DFT results

Formula & Symmetry & System & Method & DOS within ~0.2 eV of EF [states/eV per atom] & Mean Fermi velocity ⟨vF⟩ [10⁵ m/s] & Enthalpy difference with respect to the Imma structure [meV/atom] \\
\hline
hexagonal SnSi2 & No. 191 & under 3 GPa & GGA-PBEsol & 0.516 & 12.11 & 153.0 \\